With DFT-HSE06, we obtain for silicon-site palladium (Pd_Si) in α-quartz silicon(IV) oxide (lowest-energy configuration for each charge state) (remark: the spin is unsure; the supercell may bias an open shell's anisotropy; not checked against measurements) a strain derivative of the formation energy in charge state 0 under tensile biaxial strain in the (001) plane of 34 meV/%, a rate of change of the formation energy with uniaxial-stress tensile strain along [100], q = 0, lowest value over orientations of -29 meV/% and a rate of change of the formation energy with uniaxial-stress tensile strain along [100], q = 0, highest value over orientations of 42 meV/%.
With DFT-r2SCAN, we obtain for the fluorine interstitial (F_i) in indium gallium zinc oxide (InGaZnO4) (space group P2/m) (ordered cation sublattice, most stable configuration taken separately for each charge state) (remark: the supercell may bias an open shell's anisotropy; not checked against measurements) a strain derivative of the formation energy in charge state 0 under tensile biaxial strain in the (001) plane of -171 meV/% and a slope of defect formation energy vs. axial tensile strain, uniaxial stress in the [100] direction, q = 0 of -39 meV/%.
Calculations on the titanium interstitial (Ti_i) in baddeleyite-type hafnium(IV) oxide (lowest-energy configuration for each charge state) with DD-r2SCAN (remark: the supercell may bias an open shell's anisotropy; not checked against measurements) yield a dE_f/dε_∥ ((001) biaxial strain, tension positive, charge state +3, E_F = E_VBM) of -117 meV/% and a rate of change of formation energy with axial tensile strain, stress applied along [100] only, charge +3, electron chemical potential at the valence band maximum of 67 meV/%.
With DFT-HSE06, we obtain for a hydrogen–vacancy defect pair (H_i–V_Ga) in beta-gallium sesquioxide (lowest-energy configuration for each charge state) (remark: the supercell may bias an open shell's anisotropy; not checked against measurements) a dE_f/dε_∥ ((001) biaxial strain, tension positive, charge state -1, E_F = E_VBM) of 153 meV/% and a rate of change of formation energy with axial tensile strain, stress applied along [100] only, charge -1, electron chemical potential at the valence band maximum of 2 meV/%.
Calculations on F on O's site next to N on O's site in MgO (space group Fm-3m) (in its lowest form at each charge) with DD-r2SCAN (remark: the supercell may bias an open shell's anisotropy; not checked against measurements) yield a (dE_f/dε_∥)_min over orientations, (001) biaxial strain, tension positive, q = +1, E_F = E_VBM of -81 meV/%, a largest (most positive) strain derivative of the formation energy among defect orientations, (001) biaxial tension, charge state +1, Fermi level at the valence band maximum of -66 meV/%, a strain derivative of the defect formation energy for uniaxial stress along [110] (tensile strain positive), charge state +1, E_F at the VBM, minimum over defect orientations of -56 meV/% and a max. dE_f/dε over orientations (uniaxial stress ∥ [110], tensile ε > 0, q = +1, E_F = E_VBM) of -19 meV/%.
With DD-r2SCAN, we obtain for aluminum-site tungsten (W_Al) in corundum (aluminum(III) oxide) (lowest-energy configuration for each charge state) (remark: the supercell may bias an open shell's anisotropy; not checked against measurements) a dE_f/dε_∥ ((001) biaxial strain, tension positive, charge state +2, E_F = E_VBM) of -76 meV/%, a strain derivative of the defect formation energy for uniaxial stress along [100] (tensile strain positive), charge state +2, E_F at the VBM, minimum over defect orientations of -47 meV/% and a max. dE_f/dε over orientations (uniaxial stress ∥ [100], tensile ε > 0, q = +2, E_F = E_VBM) of 0 meV/%.
Calculations on nitrogen-site carbon (C_N) in sinoite (disilicon dinitride oxide) (lowest-energy configuration for each charge state) with DFT-r2SCAN (remark: the supercell may bias an open shell's anisotropy; not checked against measurements) yield a strain derivative of the formation energy in charge state 0 under tensile biaxial strain in the (001) plane of -50 meV/% and a slope of defect formation energy vs. axial tensile strain, uniaxial stress in the [100] direction, q = 0 of -8 meV/%.
With DFT-HSE06, we obtain for the oxygen interstitial (O_i) in beta-trisilicon tetranitride (space group P63/m) (lowest-energy configuration for each charge state) (remark: the supercell may bias an open shell's anisotropy; not checked against measurements) a dE_f/dε_∥ ((001) biaxial strain, tension positive, charge state +1, E_F = E_VBM) of -383 meV/%, a strain derivative of the defect formation energy for uniaxial stress along [100] (tensile strain positive), charge state +1, E_F at the VBM, minimum over defect orientations of -165 meV/% and a max. dE_f/dε over orientations (uniaxial stress ∥ [100], tensile ε > 0, q = +1, E_F = E_VBM) of -47 meV/%.
Calculations on an oxygen–oxygen defect pair (O_i–O_i) in bixbyite diindium trioxide (space group Ia-3) (lowest-energy configuration for each charge state) with DD-r2SCAN (remark: the supercell may bias an open shell's anisotropy; not checked against measurements) yield a (dE_f/dε_∥)_min over orientations, (001) biaxial strain, tension positive, q = +1, E_F = E_VBM of -221 meV/%, a largest (most positive) strain derivative of the formation energy among defect orientations, (001) biaxial tension, charge state +1, Fermi level at the valence band maximum of -187 meV/%, a strain derivative of the defect formation energy for uniaxial stress along [110] (tensile strain positive), charge state +1, E_F at the VBM, minimum over defect orientations of -138 meV/% and a max. dE_f/dε over orientations (uniaxial stress ∥ [110], tensile ε > 0, q = +1, E_F = E_VBM) of -15 meV/%.
With DD-r2SCAN, we obtain for a vacancy–tungsten defect pair (V_Zr–W_Hf) in ordered Hf0.5Zr0.5O2 (space group Pc) (chemically ordered alloy, most stable configuration at every charge state) (remark: the supercell may bias an open shell's anisotropy; not checked against measurements) a dE_f/dε_∥ ((001) biaxial strain, tension positive, charge state -3, E_F = E_VBM) of -42 meV/% and a rate of change of formation energy with axial tensile strain, stress applied along [100] only, charge -3, electron chemical potential at the valence band maximum of 41 meV/%.
Calculations on zirconium-site chromium (Cr_Zr) in monoclinic zirconium(IV) oxide (space group P21/c) (lowest-energy configuration for each charge state) with DFT-HSE06 (remark: the supercell may bias an open shell's anisotropy; not checked against measurements) yield a dE_f/dε_∥ ((001) biaxial strain, tension positive, charge state -1, E_F = E_VBM) of 68 meV/% and a rate of change of formation energy with axial tensile strain, stress applied along [100] only, charge -1, electron chemical potential at the valence band maximum of -19 meV/%.
With DFT-r2SCAN, we obtain for an yttrium-site vacancy (V_Y) in cubic yttrium sesquioxide (space group Ia-3) (lowest-energy configuration for each charge state) (remark: the supercell may bias an open shell's anisotropy; not checked against measurements) a minimum dE_f/dε over defect orientations for biaxial tensile strain in the (001) plane, charge state 0 of -85 meV/%, a biaxial strain coefficient of the defect formation energy ((001) plane, tensile positive), highest value over all orientations, charge state 0 of 16 meV/%, a rate of change of the formation energy with uniaxial-stress tensile strain along [110], q = 0, lowest value over orientations of -74 meV/% and a rate of change of the formation energy with uniaxial-stress tensile strain along [110], q = 0, highest value over orientations of 87 meV/%.
Calculations on tin-site indium (In_Sn) in tetragonal rutile tin(IV) oxide (lowest-energy configuration for each charge state) with DFT-HSE06 (remark: the supercell may bias an open shell's anisotropy; not checked against measurements) yield a dE_f/dε_∥ ((001) biaxial strain, tension positive, charge state +1, E_F = E_VBM) of -97 meV/% and a rate of change of formation energy with axial tensile strain, stress applied along [100] only, charge +1, electron chemical potential at the valence band maximum of -20 meV/%.